DFT results

| Formula | Case | Functional | Remark | Energy of the proposed path's top relative to the gas-phase reactant [eV] |
|---|---|---|---|---|
| surface reaction HCOOH* → COOH* + H* over Ru(10-15) at a Me-amd coverage of 2.4 per nm² | 1.69 nm² cell, Me-amd: N,N'-dimethylacetamidinate | optB88-vdW//rev-vdW-DF2 | the same calculation in rev-vdW-DF2 missed its lab check on clean surfaces' barriers; any barrier to entering the layer is left out; no saddle, as the path falls straight to the products | -0.69 |